DFT results

* trigonal AsIn3NSb [P3m1]: PBE lattice constant a 4.172 Å, cell length c 10.65 Å
* monoclinic LiNaSb2Se4 (010) surface [Cm], 14.3-Å-thick slab: HSE06@PBE EA 4.35 eV
* Al5P3As2 [R3m]: PBE volume 21.9 Å³/atom
* Sn4Hf3GeN8 [Pm]: LDA mean interatomic distance between germanium and its 4 nearest neighbouring atoms 1.865 Å, mean interatomic distance between hafnium and its 4 nearest neighbouring atoms 2.037 Å
* tetragonal MoO10P2W [P4mm]: r2SCAN volume 11.5 Å³/atom
* rhombohedral Ca2N (calcium subnitride) [R-3m], (11-20) face, 7.1-Å-thick slab: r2SCAN surface energy σ 0.88 J m⁻²
* 3C-SiC [F-43m], (110) surface, 6.2 Å film, hydrogen-capped: HSE06@PBE calculated electronic band gap 3.44 eV; vs experiment: bulk SiC (3C, F-43m): band gap 2.4 eV (indirect, low temperature)
* 3R graphite (carbon), substitutional O (OC), 1 in every 32 substituted: MACE-MPA-0 (machine-learned potential) (remark: doubtful: it includes the strain energy of another functional's geometry) energy of substitution 2.75 eV
* chalcopyrite-type zinc tin antimonide (110) surface, 4.4-Å-thick slab: revPBE+D3(BJ) calculated electronic band gap 0.55 eV; vs experiment: bulk ZnSnSb2 (chalcopyrite, I-42d): band gap 0.4 eV
* FePTe3 [C2/m], sheet, 1 layer: rev-vdW-DF2 mean nearest-neighbour distance 2.483 Å, thickness excluding van der Waals radii 3.020 Å, lattice constant a 6.650 Å
* trigonal CdS2SeZn2 (11-20) surface [P3m1], 3.9-Å-thick slab: vdW-DF IP 6.17 eV
* MoNb2Se8W, isolated sheet: rev-vdW-DF2 enthalpy of formation -0.63 eV/atom
* hexagonal CCrMoN [P-6m2]: PET-OMat-S (machine-learned potential) lowest zone-center optical phonon frequency (negative if imaginary) 124.3 cm^-1
* monoclinic Al3Cu2Ir [C2/m], substitutional Zn on the Al site (ZnAl) (14-fold site), 1 in every 12 substituted: r2SCAN electronic density of states near the Fermi level (within about 0.4 eV) 0.223 states/eV per atom
* monoclinic ordered WSe1.5Te0.5 [C2/m], isolated sheet, 1L: vdW-DF-cx calculated smallest valence-to-conduction band gap at the same k-point 1.504 eV
* tetragonal B5LaP (110) surface [P4mm], 5.9-Å-thick slab: PBE surface energy σ 1.94 J m⁻²
* B3As2Sb [Imm2], (100) surface, 3.5 Å film: MACE-MPA-0 (machine-learned potential) surface energy σ 0.74 J m⁻²
* orthorhombic NiGe [Pnma], (100) surface, 5.3 Å film: r2SCAN (remark: doubtful: it includes the strain energy of another functional's geometry) surface energy σ 1.72 J m⁻²
* tetragonal S2SeZn3 [I-4m2], neutral vacant Se site (VSe), (001)-oriented, in-plane biaxial strain of -1.5%, supercell size 30 atoms: mBJ calculated maximum gap around the Fermi energy 2.694 eV, calculated energy gap between occupied and unoccupied states 2.694 eV
* tetragonal C3NbTaTi [I4mm], neutral Ti-on-Nb antisite (TiNb), simulation box of 30 atoms: r2SCAN electronic density of states near the Fermi level (within about 0.4 eV) 0.305 states/eV per atom
* A15 niobium-three-tin, substitutional Pb on the Sn site (PbSn), 1 in every 8 substituted: r2SCAN+rVV10 (remark: doubtful) electronic density of states near the Fermi level (within about 0.4 eV) 0.995 states/eV per atom
* trigonal PtS2 (platinum disulphide) [P-3m1], isolated sheet, 3 ML: PET-OMat-S+D3(BJ) (machine-learned potential) cleavage energy Ecl 0.64 J m⁻²
* Sb2Te3 [R-3m], sheet, 1 layer: PBEsol+D3 EA 4.02 eV
* hexagonal Co2Li [P6_3/mmc]: PBEsol bulk modulus K 117 GPa
* MoW3Se8, sheet: Stillinger-Weber (force field) (remark: doubtful: the cell and its end members may not have kept one structure) E_mix (reference: MoSe2 and WSe2 sheets of the same type) 0.248 meV per atom
* WMo2Si6 [C222], (001) surface, 19.8 Å film: PBE electron work function 4.18 eV
* monoclinic ordered Si1.5Ge0.5C (010) surface [Cc], 15.2-Å-thick slab: PBE+D3 electron work function 4.80 eV
* rhombohedral ordered Al0.5Ga0.5N [R-3m]: PBE0@PBE calculated electronic band gap 4.12 eV
* ZrO2 (zirconium(IV) oxide), (100)-oriented film, thickness ~9 Å, Hf replacing the outermost Zr atoms: PBE thickness excluding van der Waals radii 7.389 Å
* orthorhombic Al2AsGaSb2 (100) surface [Imm2], 4.3-Å-thick slab: r2SCAN mean nearest-neighbour distance 2.479 Å, height difference between the highest and lowest nuclei in the film 2.855 Å, shortest interatomic distance 2.393 Å
* monoclinic S2Se2SiSn [C2]: LDA hole effective mass (harmonic mean over directions) 0.621 m_e
* Nb2C [Pnma], N substituting for C, 1 in 8: r2SCAN electronic density of states near the Fermi level (within about 0.4 eV) 0.337 states/eV per atom